formula; space group; case; method; remark; specific surface energy [J/m^2]; experimental value
Cs3BrI2; Cmmm; (100) surface, 9.4 Å film; MACE-MPA-0 (machine-learned potential); -; 0.14; -
TiSiO4 (100) surface; Pmn21; d_slab = 5.6 Å; DFT (PBE); doubtful: it includes the strain energy of another functional's geometry; 0.55; -
rutile IrO2 (100) surface; -; d_slab = 11.4 Å; SevenNet-l3i5 (machine-learned potential); -; 1.73; -
theta-Al2O3 (110) surface; -; d_slab = 11.3 Å; DFT (PBEsol); -; 2.36; Al2O3 (phase not stated): mean surface energy 0.905 J/m² (face)